Computed values

compound; theory; remark; reaction energy relative to isolated adsorbed species, without coadsorbate interactions [eV]
Al(CH3)2ClF* + RuF4* → Ru(CH3)F4* + Al(CH3)ClF* step on the (100) surface of RuAl with Al termination; r²SCAN+rVV10//rev-vdW-DF2; this method puts whole depositions too far uphill; 0.15